Calculated properties

quartz (SiO₂) (P3₂21, trigonal), H-N pair (Hᵢ–N_O), charge -1, spin 1/2, about C1 symmetry, nucleus: N with 1 H at 1.08 Å and 2 Si at 1.67 Å, part of the defect, 1.08 Å from the atom with the most spin by PBEsol on HSE06 geometries (remark: this charge is never the stable one) → ¹⁴N Fermi contact hyperfine constant 59.6 MHz, axial part b of the ¹⁴N hyperfine interaction (A∥ = a_iso + 2b) 2.97 MHz, ¹⁴N nuclear quadrupole coupling constant -2.74 MHz, spin-up minus spin-down electron count in the atom's Voronoi cell 0.070 electrons
reaction Rh(C2H4)2(Cp)* → Rh(cyclo[CCHCHCHCH])(C2H4)2* + H* on Rh(111) precovered with 5.1 O per nm², surface cell area 1.57 nm² by harmonic transition-state theory on r²SCAN+rVV10//rev-vdW-DF2 (remark: the same calculation in rev-vdW-DF2 missed its lab check on clean surfaces' barriers; the slab's lower magnetic state isn't used; may be too fast, as any rise to the separated fragments isn't counted) → base-10 logarithm of the forward reaction rate constant in s⁻¹ at 200 °C 9.5, base-10 logarithm of the forward reaction rate constant in s⁻¹ at 300 °C 10.0, base-10 logarithm of the forward reaction rate constant in s⁻¹ at 400 °C 10.4
NiSi(010) surface step SiH₃(ad) → SiH₂(ad) + H(ad) (Ni/Si-terminated, cell edges b < a < c) by r²SCAN+rVV10//rev-vdW-DF2 (remark: not checked against measurements; a pose with a barely broken bond is lower) → energy change of the surface reaction, each species adsorbed on its own -0.95 eV
atomic O adsorbed on Mo(110) precovered with 4.6 O per nm², 1.75 nm² cell by rev-vdW-DF2 (remark: this method missed its lab check on clean surfaces) → ΔE_form (ref. H₂O(g) and H₂(g)) -1.66 eV
monoclinic HfO₂, Co interstitial defect, charge 0, spin 1/2, about C1 symmetry, nucleus: Co with 4 O at 1.92 to 2.16 Å and 5 Hf at 2.60 to 2.75 Å, part of the defect and with the most spin by DD-PBE0 on HSE06 geometries → spin-up minus spin-down electron count in the atom's Voronoi cell 1.397 electrons
gas-phase dissociative ionization e⁻ + NiCl2(cod) → NiCl(cod)⁺ + Cl + 2 e⁻, cod: 1,5-cyclooctadiene by B2GP-PLYP-D3(BJ)//ωB97X-D3(BJ) (remark: not checked against measurements; a ground state's spin is unsure) → thermochemical reaction threshold ΔE(0 K) 10.03 eV
HCl/Si(100)-(2×1)-Cl (one Cl bonded to each dimer atom), non-dissociative adsorption, θ = 0.85 nm⁻² by HSE06-D3//r²SCAN+rVV10 (remark: not checked against measurements) → ΔE_ads (negative means binding) -0.16 eV
bare Ru(0001) surface, surface Ru atom (bonded to 9 Ru, and to Ti of the adsorbate; level with the adsorbate-free surface's top heavy atom; one of 2 alike) beside the adsorbed product of the step TiCl2* → TiCl* + Cl* (earlier: TiCl4 dissociates at its bond to Cl, then the fragment gives Cl to the face), surface coverage 0.99 nm⁻² by PBEsol ΔSCF on r²SCAN+rVV10 geometries (remark: its lab check passed, but had no case like this; the product may have lower forms) → Ru 3d5/2 core-electron binding energy (CEBE) from E_F on a scale anchored to one measured line 279.56 eV, Ru 3d5/2 core-level shift with respect to the substrate line -0.44 eV
gaseous W(C6H6)(CO)3, name: (benzene)tricarbonyltungsten by ωB97M-V//ωB97X-D3(BJ) → W 5d character of the orbital vacated on vertical ionization 63 %, O 2p character of the orbital vacated on vertical ionization 18 %, C 2p character of the orbital vacated on vertical ionization 14 %, √⟨r²⟩ of the orbital emptied upon vertical ionization 1.9 Å
t-phase ZrO₂ (P42/nmc) with 6.25% B (cation-site basis) and 1.56% compensating O vacancies (O-site basis), fully relaxed, single Zr₃₀B₂O₆₃ SQS by r2SCAN meta-GGA (remark: not checked against measurements; the tetragonal cell is distorted, and is tetragonal only on average) → smallest pseudocubic lattice constant 5.107 Å, intermediate edge length of the pseudocubic cell 5.107 Å, maximum pseudocubic lattice parameter 5.190 Å
tetragonal SrTiO₃ (I4/mcm, tetragonal), substitutional Cu on the Ti site, charge -2, spin 1/2, about C1 symmetry, nucleus: O with 1 Ti at 1.80 Å, 1 Cu at 2.07 Å and 4 Sr at 2.60 to 2.87 Å, 2.07 Å from the atom with the most spin by r²SCAN on HSE06 geometries (remark: some of the distortion may be the host's own; in a test radical the isotropic part was over 25% off the all-electron value) → isotropic ¹⁷O HFCC -21.8 MHz, b(¹⁷O) in A∥ = a + 2b -5.87 MHz
gas-phase oxidative addition Ir(acac)(cod) + HI → IrH(acac)(cod)I, acac: acetylacetonate, cod: 1,5-cyclooctadiene by ωB97M-V//ωB97X-D3(BJ) (remark: this method missed its lab check on transition metals' reaction enthalpies) → ΔH_rxn at 298 K -90.7 kJ mol⁻¹, Gibbs free energy of the products relative to the reactants at 100 °C and 1 bar -32.2 kJ mol⁻¹, Gibbs free energy of the products relative to the reactants at 200 °C and 1 bar -16.0 kJ mol⁻¹, Gibbs free energy of the products relative to the reactants at 300 °C and 1 bar 0.2 kJ mol⁻¹, Gibbs free energy of the products relative to the reactants at 400 °C and 1 bar 16.4 kJ mol⁻¹
NaCl-type MgO with 4 Be substituted for Mg per 16 formula units, one quasi-random arrangement, film strained +1% biaxially in the (001) plane, P1 structure by DFT (PBEsol) (remark: not checked against measurements) → lowest optical phonon frequency ω(Γ) for the 32-atom cell with no LO-TO correction 162 1/cm, frequency of the hardest optical Γ mode in the 32-atom cell with no LO-TO correction 943 1/cm
organosilicate glass (SiCOH) in porous form (methyl:Si = 2:3, cell formula Si₂₇C₁₈O₄₅H₅₄), reaction Si-CH3 + H2O → Si-OH + CH4 of one molecule with one Si-CH3 bond, product configuration for scission of one 1.84 Å bond selected as typical, originally with 3 O and 1 C on the attacked Si and 3 H and 1 Si on the outgoing C, whose other bonds lay at 110°, 111° and 111° to it by r²SCAN+rVV10 (remark: the glass is a bond-switching model) → distance between the attacked Si and the O of the molecule 1.62 Å
monoclinic Ga₂O₃, substitutional As on the O site, global-minimum configuration found for each charge state by DD-r²SCAN (remark: not checked against measurements) → lowest eigenvalue of the elastic dipole tensor in charge state +1, with the Fermi level at the VBM (positive for lattice expansion) 11.2 eV, intermediate principal double-force moment of the defect (elastic dipole, positive = expansive), charge +1, Fermi level at the top of the valence band 24.3 eV, largest principal value of the elastic dipole tensor in charge state +1 with the Fermi level at the VBM (positive for lattice expansion) 26.6 eV
a vacancy of S beside a vacancy of S in the same plane in free-standing monolayer GaS by rev-vdW-DF2 (remark: such values missed their lab check) → charge-state transition level (+/2+) referenced to the VBM -0.37 eV, charge-state transition level (+/2+) under the CBM 2.80 eV, ε(+2/+1) vs. vacuum -6.82 eV, charge-state transition level (0/+) referenced to the VBM 0.18 eV, charge-state transition level (0/+) under the CBM 2.25 eV, ε(+1/0) vs. vacuum -6.27 eV
gas-phase reaction HfCp2Cl2 + cyclo[OSiH2OSiH2] → Hf(OSiH2OSiH2Cl)Cp2Cl, second reactant: a molecular model of a siloxane ring of two Si; surface modeled: silica by ωB97X-D3(BJ) → d(Hf–Cl) of the broken bond in the product 4.49 Å, Mayer bond index for the cleaved Hf-Cl bond in the product 0.00, newly formed Hf–O bond distance in the product 1.99 Å, MBO(Hf–O) for the new bond in the product 0.90, newly formed Si–Cl bond distance in the product 2.07 Å, MBO(Si–Cl) for the new bond in the product 1.08
aqueous protolytic equilibrium [Ni(NH₃)₂(H₂O)₄]²⁺ ⇄ [Ni(NH₃)₂(OH)(H₂O)₃]⁺ + H⁺ by PBE0-D3(BJ)/SMD//B3LYP-D4 with 12 explicit outer waters (remark: the same calculation in ωB97M-V/SMD missed its lab check; the method's mean absolute error on like measurements is 2.2 log units) → acidity constant pK_a at 25 °C 5.9
freestanding (110)-oriented monoclinic ZrO₂ (P21/c) thin film with a thickness of 8 cation layers, each surface carrying 1 added HCl per 39 Å² by r²SCAN+rVV10 (remark: not checked against measurements) → surface relaxation of the metal-layer spacing d_1,2 compared with the bulk crystal (first layer outermost, mean of both surfaces) -9.1 %, surface relaxation of the metal-layer spacing d_2,3 compared with the bulk crystal (first layer outermost, mean of both surfaces) 3.8 %, surface relaxation of the metal-layer spacing d_3,4 compared with the bulk crystal (first layer outermost, mean of both surfaces) -2.6 %, surface relaxation of the metal-layer spacing d_4,5 compared with the bulk crystal (first layer outermost, mean of both surfaces) 1.6 %
NH₂/NH-terminated amorphous Si₃N₄ (4.3 NH₂/nm², 4.3 NH/nm²), reaction [C4H10N]H* + Ru(EtCp)2 → [C4H10N]Ru(EtCp)* + EtCpH (Ru(EtCp)2 = bis(ethylcyclopentadienyl)ruthenium) at a full inhibitor layer of butylamine (bound by BuNH2 → C4H11N*; 1.7 per nm²), less one molecule per cell,, 1.16 nm² supercell by r²SCAN+rVV10 (remark: not checked against measurements; from a constrained structure, not a true saddle; its edge-sharing tetrahedra may be unusually reactive; one patch of a glass that a learned potential made; the slab has a lower form) → TS energy relative to separated reactants 3.85 eV, activation energy from the adsorbed state 4.89 eV
reaction in water in which peracetic acid oxidizes the Si–Si bond of Si(SiH₃)₃–SiH₃ (a molecular model of silicon), concerted oxidation with 3 additional explicit waters, etchant concentration 1 mol L⁻¹ by LC-ωPBE-D3(BJ)/SMD//B3LYP-D4 (remark: this method missed its lab check) → Gibbs free energy of the reactant complex relative to the separated reactants at 25 °C 21.6 kJ mol⁻¹, Gibbs energy of the transition state relative to the separated reactants (2 Si-O bonds form, Si-Si breaks, O-O breaks and 3 H transfers, 25 °C) 126.6 kJ/mol, Gibbs free energy of the product complex relative to the separated reactants at 25 °C -438.7 kJ mol⁻¹
surface reaction IrO(CH₂CHCH₂)_ads → IrO_ads + CH₂CHCH₂_ads over Ir(111) by rev-vdW-DF2 (remark: this method puts whole depositions too far uphill) → energy change of the surface reaction, each species adsorbed on its own -0.63 eV
a-C:H (36 at.% H, C₉₆H₅₄), one HCl molecule, saddle point at one cell's diffusion bottleneck, centred 1.69 Å from the closest atom of the pristine glass, with a shortest contact of 2.07 Å (H–H) by r²SCAN+rVV10 (remark: the glass is a bond-switching model; for the intact gas, which may also react with the glass) → sum of the net Bader charges of the molecule's atoms -0.04 e, intramolecular bond length 1.297 Å, max. glass-atom displacement 0.44 Å, E_strain (glass) 0.63 eV
GaAs, substitutional P on the Ga site, charge +2, atom: P with 4 As at 2.38 Å, part of the defect by HSE06 ΔSCF on r²SCAN geometries (remark: such values missed their lab check, which had only other elements; the reference defect: metastable, as the same atoms form a lower defect; one k-point can split like atoms by about 0.3 eV) → P 2p core-level binding energy shift relative to substitutional P on the Ga site in charge state 0 1.87 eV
NbAu₂ (P6/mmm, hexagonal), (112̄0) surface orientation, [0001] transport direction, no grain boundaries, purely diffuse surface scattering by PBEsol + a Boltzmann size-effect model (remark: not checked against measurements; its bulk resistivity comes from a calculation that missed its lab check; the phonons aren't converged; the lattice has imaginary phonons at 295 K in one or more functionals) → square-wire resistivity at 295 K and 5 nm linewidth 14.3 uOhm cm, square-wire resistivity at 295 K and 10 nm linewidth 12.4 uOhm cm, square-wire resistivity at 295 K and 20 nm linewidth 11.2 uOhm cm
an isolated pair of neutral N and Hg atoms, lowest electronic state found, head-on collision, by centre-of-mass energy by scalar-relativistic PBE0 (remark: not checked against measurements) → minimum interatomic separation R_min in a collision at 1000 eV 0.4795 Å, minimum interatomic separation R_min in a collision at 3000 eV 0.3208 Å
B4C (Cm), interstitial Na, with the pure elements as reservoirs by r²SCAN with HSE06 band edges (remark: a lower state may be missing; not checked against measurements) → formation energy (E_F = E_g/2) 4.63 eV, lowest-formation-energy charge state at midgap 1 e
amorphous In-Ga-Zn-O (In:Ga:Zn = 4:2:3), O atom (neighbours Ga at 1.94 Å (which has 5 O), Zn at 1.96 Å (4 O), In at 2.21 Å (6 O), In at 2.25 Å (5 O); 2.45 Å from the defect) at an O vacancy (charge 0; the missing O was bonded to 3 In and 1 Zn; nearest metals In at 1.9 Å, In at 2.2 Å, Zn at 2.3 Å, In at 2.3 Å and Zn at 3.2 Å), broadening of 1 eV, energy axis shifted so the ZnO peak matches experiment by LAK with a full core hole on r²SCAN geometries (remark: not checked against measurements; a learned potential made the glass; it may ionize in a larger cell) → cross section at the 1st of 4 maxima in the O K-edge NEXAFS spectrum 1.17 Mb, oxygen K-edge photoabsorption cross section at peak 2 of 4 0.63 Mb, photoabsorption cross-section σ at the 3rd of 4 O K-edge peaks 0.50 Mb, σ_peak (O K-edge, peak 4 of 4) 0.48 Mb
Si₂N₂O (Cmc2₁, orthorhombic), H-P pair (Hᵢ–P_Si), charge +1, spin 1/2, about C1 symmetry, nucleus: O with 2 Si at 1.62 Å, 2.44 Å from the atom with the most spin by DD-PBE0 on HSE06 geometries (remark: this charge is never the stable one) → isotropic ¹⁷O HFCC -16.2 MHz, b(¹⁷O) in A∥ = a + 2b -3.63 MHz, electric quadrupole interaction constant eQV_zz/h of O-17 -5.37 MHz, spin-up minus spin-down electron count in the atom's Voronoi cell 0.020 electrons
CNH2 adsorbed on Si-terminated TaSi2(10-12) by rev-vdW-DF2 (remark: the surface itself rearranges) → net Bader charge of the adsorbate -1.27 e, work function change upon adsorption at one adsorbate per 1.53 nm² -0.40 eV, upper end of the adsorbate's harmonic vibrational spectrum 3409 1/cm
pristine Re(0001) surface, etch step SF6(g) → 3 F (each on 1 Re) + SF3 (near the surface, with no covalent bond to it), where the SF3 is held as a cation (SF6 breaking its S-F bond), 1.05 nm² surface cell by r²SCAN+rVV10 → zero-point vibrational energy correction to the barrier from the adsorbed state -0.12 eV, ZPVE correction to the saddle-point energy relative to isolated reactants -0.12 eV, zero-point vibrational energy correction to the adsorption energy before reaction 0 eV, ΔZPE of reaction (separated reactants → product) -0.17 eV
filled skutterudite LaPt₄Ge₁₂, geometry optimized at the r²SCAN level by PBEsol + Boltzmann transport with a constant mean free path (remark: the same calculation in r2SCAN missed its lab check) → normal Hall coefficient at 295 K (low field, negative for n-type conduction) 2.19 ×10⁻¹⁰ m³/C